First-principles data

SnPbK2Br2Cl4 in P2_1/c, (100) face; r2SCAN+rVV10; ionization energy 6.18 eV
NaNbSeS in P63mc, (11-20) surface; r2SCAN+rVV10; ionization energy 4.51 eV
GaIn4As5 in R3m, (11-20) face; r2SCAN+rVV10; ionization energy 5.13 eV
Zn4CdTe5 in P3m1, (11-20) face; r2SCAN+rVV10; ionization energy 5.51 eV
Al2InYO6 in Pmn2_1, (010) face; r2SCAN meta-GGA; ionization energy 6.98 eV
TiCaN2 in Pmc2_1, (010) face; DFT (PBEsol); ionization energy 2.87 eV
ScCrTa2O8 in Imm2, (010) surface; r2SCAN meta-GGA; ionization energy 6.49 eV
TiInYO5 in Pnma, (210) face; r2SCAN meta-GGA; ionization energy 6.85 eV